First-principles data

When LaRhSe3 [Pnma] is calculated with r2SCAN+rVV10, the average volume per atom is 22 Å^3/atom. When Zn2SnO4 (zinc orthostannate) [P4_122] is calculated with r2SCAN, the total magnetic moment per atom is 0.0 μB per atom.